Simulation summary

[PBEsol] MnFe8Pt3Pd4 (P4mm) (remark: without LO-TO splitting): highest phonon wavenumber at q = 0 (without LO–TO splitting) = 308 cm⁻¹
[PBEsol] Li3MgO (Pm-3m) (remark: without LO-TO splitting): highest phonon wavenumber at q = 0 (without LO–TO splitting) = 423 cm⁻¹